DFT results

Crystal; System; Theory; Remark; Initial-state Zn 1s binding-energy shift (relative to its element's mean in the defect-free film) [eV]; Initial-state Zn 1s binding-energy shift (relative to the same atom without the defect) [eV]
amorphous InGaZnO4 of low density (4.75 g/cm³); "Zn atom (bonded to 4 O; 3.60 Å from the defect) at an O vacancy holding one H (charge +1; as H on metal; the missing O was bonded to 1 In and 3 Zn; nearest metals Zn at 1.9 Å, In at 1.9 Å, Zn at 2.0 Å, Zn at 3.1 Å and Zn at 3.2 Å)"; r²SCAN; "not checked against measurements; a learned potential made the glass; without the cell's charged background, about 0.2 eV higher per unit of positive charge; with the core hole its sign may differ"; -0.18; -0.04